* cubic HfTaIr<sub>6</sub> in Fm-3m: AM05 (remark: doubtful: it includes the strain energy of another functional's geometry) mixing enthalpy with respect to Pm-3m TaIr<sub>3</sub> and Pm-3m HfIr<sub>3</sub> -10.59 meV atom⁻¹